one P-for-Si substitution 0.5 Å deep in tetragonal WSi2(112) with Si termination | r2SCAN+rVV10 on rescaled rev-vdW-DF2 geometries (remark: the same calculation in rev-vdW-DF2 missed its lab check on pure metals) | substitution energy E_sub with PH3 gas minus 3/2 H2 as the P reservoir and solid Si as the Si reservoir -0.61 eV | E_seg (vs. equivalent site 4.4 Å deep, negative when this site is preferred) -0.55 eV